When Hf substituting for V in VFe4Au (F-43m) (1 in 4) is calculated with r2SCAN (remark: doubtful), the DOS within ~0.4 eV of EF is 0.598 states/eV per atom, the spin polarisation in the vicinity of the Fermi level is -49.10 %, the total magnetic moment per cell is 31.69 μB and the largest local magnetic moment (spin contribution) is 2.666 μB. We ran LDA on a neutral C interstitial in Ba4Ag3Cu (Pmm2) (32-atom cell) and found that its DOS within ~0.4 eV of EF is 0.653 states/eV per atom. We ran HSE06 on HfTa3SiGe (C2) and found that its DOS within ~0.4 eV of EF is 0.411 states/eV per atom. When Nb6PtAl (Pm-3, No. 200) is calculated with HSEsol, the DOS within ~0.4 eV of EF is 0.986 states/eV per atom. We ran HSE06 on a neutral C interstitial in TiCoAl4 (Amm2) (36-atom cell) and found that its DOS within ~0.4 eV of EF is 0.361 states/eV per atom. When PtAuGa2 (P-3m1, No. 164) is calculated with HSE06, the DOS within ~0.4 eV of EF is 0.314 states/eV per atom, the GH is 17.74 GPa, the Young's modulus E in the Hill approximation is 50.64 GPa, the C11 is 118.2 GPa, the C12 is 116.5 GPa and the C13 is 78.21 GPa. We ran LDA on a lead dopant on a zirconium site (Pb(Zr)) (17-fold site) in Zr5Ga3O (P63/mcm, No. 193) (1 in every 20 substituted) and found that its DOS within ~0.4 eV of EF is 0.627 states/eV per atom. When MnCr2TeO8 (Cmmm, No. 65) is calculated with PBEsol (remark: not the ground state), the DOS within ~0.4 eV of EF is 0.343 states/eV per atom, the spin polarisation in the vicinity of the Fermi level is 55.24 %, the GH is 96.33 GPa, the Young's modulus E in the Hill approximation is 249.2 GPa, the largest local magnetic moment (spin contribution) is 2.195 μB and the Poisson's ratio (Hill) is 0.293. We ran MS1 on neutral hydrogen at an interstitial site (H(i)) in NbCuSe2 (P63mc, No. 186) (32-atom host supercell) and found that its DOS within ~0.4 eV of EF is 0.239 states/eV per atom. We ran r2SCAN+rVV10 on a neutral vacancy on the gold sublattice (V(Au)) (site 2 of 5) in MnAu12Ag3 (P4/mmm, No. 123) (32-atom host supercell) (remark: doubtful) and found that its DOS within ~0.4 eV of EF is 0.316 states/eV per atom. When a zirconium dopant on a lanthanum site (Zr(La)) in CaLa2Ag6 (P6/mmm, No. 191) (1 in every 6 substituted) is calculated with r2SCAN+SOC, the DOS within ~0.4 eV of EF is 0.672 states/eV per atom. We ran r2SCAN+rVV10 on Hf2V3Pt (R-3m, No. 166) and found that its DOS within ~0.4 eV of EF is 0.784 states/eV per atom. We ran LDA on a neutral vacancy on the magnesium sublattice (V(Mg)) (site 2 of 5) in Mg15Si (P-6m2, No. 187) (48-atom host supercell) and found that its DOS within ~0.4 eV of EF is 0.404 states/eV per atom. When a substitutional aluminum dopant (Al(Fe)) in fcc Fe (Fm-3m, No. 225) (1 in every 27 substituted) is calculated with LDA, the DOS within ~0.4 eV of EF is 1.763 states/eV per atom, the spin polarisation in the vicinity of the Fermi level is -9.17 %, the total magnetic moment per cell is 58.64 μB and the largest local magnetic moment (spin contribution) is 2.303 μB. When a neutral Zn vacancy (next to 1 Pt and 2 Zn) in Y2PtZn3 (Pmm2) (24-atom cell) is calculated with HSE06, the DOS within ~0.4 eV of EF is 0.542 states/eV per atom. When Zr4AsSeS4 (Cm, No. 8) is calculated with optB86b-vdW, the DOS within ~0.4 eV of EF is 0.435 states/eV per atom. We ran HSEsol on Pb substituting for In in Yb2Pd2In (P4/mbm) (1 in 6) (remark: doubtful) and found that its DOS within ~0.4 eV of EF is 0.387 states/eV per atom. We ran r2SCAN on a neutral calcium interstitial (Ca(i)) in CaRuPtSi2 (I-4m2, No. 119) (25-atom host supercell) and found that its DOS within ~0.4 eV of EF is 0.313 states/eV per atom. We ran LDA on VNi6In (P4/mmm) (remark: doubtful: the average over energy may be far from the value at the Fermi level itself, and can even change the other way) and found that its DOS within ~0.4 eV of EF is 0.694 states/eV per atom. When Ti3TaRu2 (P4/mmm, No. 123) is calculated with OFR2, the DOS within ~0.4 eV of EF is 0.652 states/eV per atom. When a neutral vacancy on the lanthanum sublattice (V(La)) (site 2 of 2) in LaZnAl (Imm2, No. 44) (24-atom host supercell) is calculated with HSE12 (remark: doubtful: the average over energy may be far from the value at the Fermi level itself, and can even change the other way), the DOS within ~0.4 eV of EF is 0.376 states/eV per atom. We ran LDA on a neutral Co vacancy in W2Ru3Co3 (P-6m2) (24-atom cell) and found that its DOS within ~0.4 eV of EF is 1.028 states/eV per atom. We ran HSE06 on a cobalt dopant on an iridium site (Co(Ir)) in IrO2 (Pa-3, No. 205) (1 in every 16 substituted) and found that its DOS within ~0.4 eV of EF is 0.493 states/eV per atom. We ran r2SCAN+SOC on a neutral scandium antisite on the hafnium site (Sc(Hf)) (next to 12 Al, 3 Hf and 1 Sc) in ScHf3Al8 (P3m1, No. 156) (36-atom host supercell) and found that its DOS within ~0.4 eV of EF is 0.402 states/eV per atom.